{"compound": "Cd2Zn2S3Se", "space_group": "R3m", "system": "(11-20) surface, 6.0 Å film", "method": "r2SCAN", "conduction band minimum below the vacuum level [eV]": 3.8}
{"compound": "(101̄0)-oriented Sc₃CoIn₃Ge₂ surface", "space_group": "P6̄2m", "system": "12.1 Å thin film", "method": "LDA", "vacuum work function [eV]": 3.9}
{"compound": "Na₂HSI", "space_group": "P2₁/m", "system": "Cl replacing S (Cl_S), sublattice concentration 1/8", "method": "r2SCAN", "calculated largest eigenvalue gap in the neighborhood of the Fermi level [eV]": 2.143, "calculated E_LUMO − E_HOMO [eV]": 2.143}
{"compound": "YNi₂Ge", "system": "slab model of the (101̄0) surface, approximately 10 Å thick, indexed in the unit cell of the ordered structure", "method": "PBEsol", "calculated bandgap [eV]": 0.0}
{"compound": "Hf₂SnS₄Se₂", "space_group": "Cm", "system": "neutral vacancy on the Hf sublattice (V_Hf) (site 2 of 2), pure-element reservoirs, 27-atom supercell", "method": "HSE06+D3(BJ)", "remark": "doubtful: it includes the strain energy of another functional's geometry", "defect formation energy [eV]": 7.3}
{"compound": "Sc2Cu2Zn3", "space_group": "C2/m", "system": "(100) surface, 12.5 Å film", "method": "r2SCAN", "density of states within about 0.2 eV of the Fermi energy [states/eV per atom]": 0.657}
{"compound": "Ca₃SnSe₄", "space_group": "Pm3̄m", "method": "HSE06", "calculated bandgap [eV]": 0.4}
{"compound": "CSiGe2", "space_group": "Pmn21", "method": "HSE12s", "calculated bandgap [eV]": 0.0}
{"compound": "Ga₆P₃AsSb₂", "space_group": "P3m1", "system": "Se replacing Sb (Se_Sb) (site 2 of 2), sublattice concentration 1/6", "method": "r2SCAN", "remark": "doubtful", "substitution energy [eV]": -0.3}
{"compound": "(110)-oriented Fe₃Co₂Ni surface", "space_group": "P4mm", "system": "3.5 Å thin film", "method": "HSE06", "density of states within about 0.2 eV of the Fermi energy [states/eV per atom]": 0.268, "spin polarization ratio near the Fermi energy [%]": -16.96, "largest single-site spin moment (m_max) [Bohr magnetons]": 3.340}
{"compound": "HfTiNbSi₆", "space_group": "Cm", "method": "r²SCAN-L", "density of states within about 0.4 eV of the Fermi energy [states/eV per atom]": 0.582}
{"compound": "CaCu5-type lanthanum pentanickel", "method": "LDA", "density of states within about 0.4 eV of the Fermi energy [states/eV per atom]": 1.211, "largest single-site spin moment (m_max) [Bohr magnetons]": 0.001, "spin polarization ratio near the Fermi energy [%]": -22.62}